Simulation summary

With transition-state theory on rev-vdW-DF2//r2SCAN+rVV10 (no better than guessing on published processes), we obtain for the initial uptake of tricarbonyl(trimethylenemethane)ruthenium after the inhibitor aniline (100 Pa; a layer with a one-molecule gap in each cell wherever it stays) on bare Ru(0001) versus amorphous Si3N4 with 4.3 F and 4.3 NH per nm² (partial pressure of the precursor: 10 Pa) (remark: this method missed its lab check on sticking probabilities; first steps on ideal surfaces, not a film's selectivity; one patch of a glass that a learned potential made; the slab has a lower form; this approach missed its lab check on selectivity; uptake on Ru(0001) may be too high; uptake on fluorinated Si3N4 may be too low) a log10 of the uptake rate on Ru(0001) over that on fluorinated Si3N4 (150 °C) of 15.9.